DFT results

1. Hf2ZrVN4 (space group Pmmm), at 12 GPa: HSE06 hybrid DFT electronic DOS in a window of about ±0.2 eV centered on the Fermi energy 0.183 states/eV per atom, spin polarization near the Fermi level -18.50 %, maximum atom-resolved spin moment 2.024 μB
2. monoclinic TiCr₃C₂N₂ (space group C2/m, #12): r2SCAN+rVV10 electronic DOS in a window of about ±0.2 eV centered on the Fermi energy 0.397 states/eV per atom
3. hexagonal YAgSn (space group P6₃mc, #186), (0001) in-plane biaxial strain of +1.2%: DFT (PBEsol) electronic DOS in a window of about ±0.2 eV centered on the Fermi energy 0.180 states/eV per atom, E_strained − E_unstrained 3.937 meV per atom, avg. in-plane stress (+ = tension) 2.257 GPa
4. Pb2CoO2Cl2 (space group I4/mmm): r2SCAN+rVV10 electronic DOS in a window of about ±0.2 eV centered on the Fermi energy 0.083 states/eV per atom, spin polarization near the Fermi level -33.80 %, maximum atom-resolved spin moment 2.576 μB
5. Hf3NbCN2 (space group Imm2): MS-B86bl electronic DOS in a window of about ±0.2 eV centered on the Fermi energy 0.420 states/eV per atom
6. tetragonal Sc₃Pt₂In (space group P4/mmm, #123): DFT (PBEsol) electronic DOS in a window of about ±0.2 eV centered on the Fermi energy 0.703 states/eV per atom
7. orthorhombic V₃SeS (space group Cmcm, #63): BEEF-vdW (remark: doubtful) electronic DOS in a window of about ±0.2 eV centered on the Fermi energy 0.697 states/eV per atom
8. orthorhombic TaMo₃Ni₂Co₂ (space group Fmm2, #42), at the lattice parameters of TaMo₃Rh₂Co₂: r2SCAN+rVV10 electronic DOS in a window of about ±0.2 eV centered on the Fermi energy 0.808 states/eV per atom
9. rhombohedral MoAlO₂ (space group R-3m, #166), at 4 GPa: DFT (PBEsol) electronic DOS in a window of about ±0.2 eV centered on the Fermi energy 0.246 states/eV per atom, mean magnitude of the group velocity on the Fermi surface 6.804 10⁵ m/s
10. rhombohedral Al (space group R-3m, #166), at 5 GPa: TM electronic DOS in a window of about ±0.2 eV centered on the Fermi energy 0.388 states/eV per atom, mean magnitude of the group velocity on the Fermi surface 12.69 10⁵ m/s, enthalpy relative to the bcc phase -91.71 meV per atom
11. LaCuAg3Si2 (space group Amm2), +3% biaxial strain in the (001) plane: DFT (PBEsol) electronic DOS in a window of about ±0.2 eV centered on the Fermi energy 0.348 states/eV per atom, avg. in-plane stress (+ = tension) 3.182 GPa
12. rhombohedral BaNiCu₂ (space group R3m, #160), (0001)-plane biaxial strain: +2%, cell clamped out of plane: HSE06 hybrid DFT electronic DOS in a window of about ±0.2 eV centered on the Fermi energy 0.375 states/eV per atom, mean magnitude of the group velocity on the Fermi surface 7.140 10⁵ m/s
13. monoclinic Hf₂IrSi₂ (space group C2/m, #12), at 4 GPa: DFT (PBEsol) electronic DOS in a window of about ±0.2 eV centered on the Fermi energy 0.461 states/eV per atom
14. L12 Ni₃Sn (space group Pm-3m, #221): OFR2 (remark: doubtful: the average over energy may be far from the value at the Fermi level itself, and can even change the other way) electronic DOS in a window of about ±0.2 eV centered on the Fermi energy 0.685 states/eV per atom
15. triclinic CaAg₂PbSSe₃ (space group P1, #1), at 2 GPa: HSE06 hybrid DFT electronic DOS in a window of about ±0.2 eV centered on the Fermi energy 0.335 states/eV per atom
16. YNi2Ga (space group P63/mmc), -4.5% biaxial strain in the (0001) plane, other dimensions held: BEEF-vdW electronic DOS in a window of about ±0.2 eV centered on the Fermi energy 0.584 states/eV per atom, E_strained − E_unstrained 65.77 meV per atom, avg. in-plane stress (+ = tension) -15.15 GPa
17. tetragonal Sr₂Pd₃CuBi₄ (space group P-4m2, #115): r2SCAN meta-GGA electronic DOS in a window of about ±0.2 eV centered on the Fermi energy 0.425 states/eV per atom
18. hexagonal ZrS₂ (space group P-6m2, #187): DFT-LDA electronic DOS in a window of about ±0.2 eV centered on the Fermi energy 0.298 states/eV per atom
19. MoSi2-type Ti₂Pd (space group I4/mmm, #139): DFT-LDA electronic DOS in a window of about ±0.2 eV centered on the Fermi energy 0.657 states/eV per atom, mean magnitude of the group velocity on the Fermi surface 4.041 10⁵ m/s
20. orthorhombic Ta₃W₂Mo₃ (space group Imm2, #44), (010) in-plane biaxial strain of +0.5%: r2SCAN meta-GGA electronic DOS in a window of about ±0.2 eV centered on the Fermi energy 0.521 states/eV per atom, E_strained − E_unstrained 0.917 meV per atom, avg. in-plane stress (+ = tension) 1.894 GPa
21. tetragonal MgLa₂Li₃Al₄ (space group P-4m2, #115), at the lattice parameters of MgLa₂Zn₃Al₄: r2SCAN+SOC electronic DOS in a window of about ±0.2 eV centered on the Fermi energy 0.810 states/eV per atom
22. tetragonal Ni₃Au₂Zn₃ (space group P-4m2, #115): r2SCAN meta-GGA electronic DOS in a window of about ±0.2 eV centered on the Fermi energy 0.371 states/eV per atom
23. Zn2GaAl (space group C2/m), -1.2% biaxial strain in the (001) plane: DFT (PBEsol) (remark: doubtful: the k-mesh, or the interpolation on it, may be too coarse) electronic DOS in a window of about ±0.2 eV centered on the Fermi energy 0.281 states/eV per atom, mean magnitude of the group velocity on the Fermi surface 13.93 10⁵ m/s
24. trigonal Au₂In₂Sb (space group P3m1, #156), at 3 GPa: HSEsol electronic DOS in a window of about ±0.2 eV centered on the Fermi energy 0.323 states/eV per atom
25. TaAu2 (space group Cmmm): DFT (PBEsol) electronic DOS in a window of about ±0.2 eV centered on the Fermi energy 0.998 states/eV per atom
26. Pd2Si (space group P63/mmc): AM05 electronic DOS in a window of about ±0.2 eV centered on the Fermi energy 0.445 states/eV per atom
27. orthorhombic MgLuCu₂ (space group Cmcm, #63): DFT (PBEsol) electronic DOS in a window of about ±0.2 eV centered on the Fermi energy 0.511 states/eV per atom, energy per atom referenced to the Fm-3m structure 51.21 meV per atom
28. SrLaZn2Si2 (space group P-3m1), +2.25% biaxial strain in the (0001) plane: sX-LDA electronic DOS in a window of about ±0.2 eV centered on the Fermi energy 0.394 states/eV per atom
29. tetragonal Y₂Hg₂In (space group P4/mbm, #127), (100) in-plane biaxial strain of -4.5%: r2SCAN meta-GGA electronic DOS in a window of about ±0.2 eV centered on the Fermi energy 0.645 states/eV per atom, E_strained − E_unstrained 32.46 meV per atom, avg. in-plane stress (+ = tension) -4.319 GPa
30. rhombohedral NbMo₆ (space group R-3m, #166), (0001) in-plane biaxial strain of +2.4%: r2SCAN meta-GGA electronic DOS in a window of about ±0.2 eV centered on the Fermi energy 0.514 states/eV per atom, E_strained − E_unstrained 20.95 meV per atom, avg. in-plane stress (+ = tension) 8.906 GPa
31. tetragonal Ta₄Ni (space group I4/m, #87): DFT-LDA electronic DOS in a window of about ±0.2 eV centered on the Fermi energy 1.081 states/eV per atom
32. CeGa (space group R-3m): r2SCAN+SOC electronic DOS in a window of about ±0.2 eV centered on the Fermi energy 1.082 states/eV per atom